Compound	Space group	Functional	Bulk modulus K [GPa]
rhombohedral BaZr(BO₃)₂ (barium zirconium borate)	R3̄, No. 148	r2SCAN meta-GGA	97
tetragonal Mn₃Ru	P4/mmm, No. 123	r2SCAN meta-GGA	134
V4Zn5	I4/mmm	r2SCAN meta-GGA	114
MgTiV2N4	Pnnm	r2SCAN meta-GGA	287